DFT results

- tetragonal Hf0.5Zr0.5O2 (P42/nmc) with cation sites 12.5% occupied by W and 6.25% vacant as charge compensation, σ = 0, single SQS configuration, Zr14Hf12W4O64: r²SCAN+rVV10 (remark: this method missed its lab check; the tetragonal cell is distorted, and is tetragonal only on average) average clamped static dielectric constant 32.8, lowest eigenvalue of the clamped static dielectric tensor 26.6, intermediate principal clamped static permittivity ε^S 28.5, maximum principal value of the clamped static dielectric tensor (constant strain) 43.2
- polar orthorhombic (Pca21) ZrO2 with Ge on 3.12% of the cation sites and Ti on 3.12% of the cation sites, stress-free, one quasi-random Zr30GeTiO64 cell: HSE06 average clamped static dielectric constant 27.2, static dielectric constant for E ∥ a (long axis), clamped cell 21.1, static relative permittivity ε_r along the b axis at constant strain 29.9, static dielectric constant along the polar c axis at fixed strain 30.7